Q: What does r2SCAN give for SrLa2Ag2Al7 (R-3m, No. 166)?
A: The ΔEf is -0.44 eV per atom.

Q: What does r²SCAN+rVV10 give for InAlSe3 (P6_1, No. 169)?
A: The ΔEf is -0.85 eV per atom.

Q: What does r2SCAN give for Nb2MoO8 (P1, No. 1)?
A: The ΔEf is -2.58 eV per atom.

Q: What does r2SCAN give for YTiTaIr2 (I-4m2)?
A: The ΔEf is -0.83 eV per atom.